First-principles data

DFT-PBEsol predicts that a (010)-oriented CsRb2LaF6 surface (space group C2/m) (7.0 Å thick layer) has an electron affinity (EA) of 1.23 eV.